Simulation summary

With r2SCAN+rVV10, we obtain for the GaN (0001) face bearing H₂O on one in four first-layer Ga atoms and OH on all the others, once it has adsorbed 5.7 HF/nm² (1.05 nm² surface cell) (remark: a rebuilt layer, which a real surface needn't reach; the polar slab has an unscreened field; the starting surface has a lower form) a mean QTAIM (Bader) atomic charge in the starting surface, surface N subsequently bonded to 1 added H of -1.66 e, a mean atoms-in-molecules (AIM) Bader charge after the modification for surface N having 1 added H in its coordination shell of -1.51 e, a mean N–Ga back-bond length before modification, for back bonds that stay intact, surface N bonded to 1 of the added H of 1.936 Å and a final mean length of surviving N–Ga back bonds at surface N coordinated by 1 added H of 1.942 Å.
With RPBE//rev-vdW-DF2, we obtain for Ir(CH₂CHCH₂)₃* → Ir(CH₂CHCH₂)₂* + CH₂CHCH₂* on Ir(111) (remark: only an estimate, as no saddle converged) a transition-state energy relative to the gas-phase reactant of 1.14 eV.
Calculations on HfCl4 adsorbed on a full inhibitor layer of butanethiol (bound by BuSH + OH* → C4H9S* + H2O; 5.6 per nm²), less one molecule per cell, on native copper oxide modeled as Cu₂O(100) with 5.6 bridging OH nm⁻² (1.43 nm² supercell, gas pressure 10 Pa) with transition-state theory on rev-vdW-DF2//r2SCAN+rVV10 (remark: not checked against measurements; with estimated vibrations) yield a log10 of the fractional coverage of physisorbed or chemisorbed intact molecules in equilibrium with the gas at 250 °C, not counting reactions of -10.0.
With RPBE + dilute-defect thermodynamics with r2SCAN vibrations, we obtain for the V_Mo defect in Mo₃Al intermetallic (Pm-3n) (remark: the same calculation in r2SCAN missed its lab check on diffusion in compounds) a log10 of the equilibrium defect concentration per lattice site at 400 °C in the stoichiometric crystal of -20.5, a lg cd at thermal equilibrium, 400 °C, +0.2 at.% Al off stoichiometry, cd per lattice site of -19.1 and a lg cd at thermal equilibrium, 400 °C, +0.2 at.% Mo off stoichiometry, cd per lattice site of -22.0.